According to r2SCAN, AgHgAsO₄ in Fdd2 has a shear modulus of 12 GPa and a Young modulus of 35 GPa.
According to r2SCAN, Cu2AlBS4 in I-4 has a shear modulus of 50 GPa and a Young modulus of 129 GPa.
According to PBEsol, KTbTe₄ in P4/nbm has a shear modulus of 18 GPa and a Young modulus of 44 GPa.
According to r2SCAN+rVV10, stannite-type Cu₂CdSiTe₄ has a shear modulus of 24 GPa and a Young modulus of 62 GPa.